the reaction CH3CH(CH3)OH* → CH3CH(CH2)OH* + H* on Ir(111) precovered with 1.9 hfac per nm², 1.61 nm² cell, hfac: hexafluoroacetylacetonate
functional: rev-vdW-DF2
C-H distance in the transition state (breaking bond): 1.48 Å
magnitude of the transition state's imaginary frequency (rigid slab): 842 cm-1
net Bader charge on the adsorbate in the transition state: 0.24 e
zero-point correction to the forward barrier: -0.15 eV

(hexafluoroacetylacetonato)(1,5-cyclooctadiene) Cu H-loss step Cu(hfac)(cod)* → Cu(cyclo[CCH2CH2CHCHCH2CH2CH])(hfac)* + H* on Al-terminated θ-CuAl2(001) precovered with 3.8 C2H5 per nm², 1.83 nm² cell, cod: 1,5-cyclooctadiene, hfac: hexafluoroacetylacetonate
functional: rev-vdW-DF2
remark: the barrier may be too high, as the path starts above the reactants' lowest state; the surface itself rearranges; the layer rearranges into a higher form than its reference, and a lower one may exist
C-H distance in the transition state (breaking bond): 1.45 Å
magnitude of the transition state's imaginary frequency (rigid slab): 1098 cm-1
net Bader charge on the adsorbate in the transition state: -2.64 e
zero-point correction to the forward barrier: -0.21 eV